Calculated properties

When the decomposition of CH3CH(CH3)OH* to CH3C(CH3)OH* + H* on the (0001) surface of ruthenium precovered with ethylbenzene at 1.3 molecules per square nanometer (1.59 nm² cell, PhEt: ethylbenzene) is calculated with RPBE//rev-vdW-DF2 (remark: the clean surface's cell may differ in width), the E_TS(covered) − E_TS(clean), both relative to the gas phase is 0.16 eV.
When the reaction Rh(acac)(cod)* → Rh(CH3C(O)CHC(CH2)O)(cod)* + H* on Rh(111) precovered with 23.5 B per nm² (1.57 nm² cell, acac: acetylacetonate, cod: 1,5-cyclooctadiene) is calculated with rev-vdW-DF2 (remark: this method missed its lab check on clean surfaces' barriers; the layer has a lower arrangement that the search missed; the surface itself rearranges; the search may have missed a lower arrangement of the layer; it binds differently on the clean surface), the E_TS(covered) − E_TS(clean), both relative to the gas phase is 0.80 eV.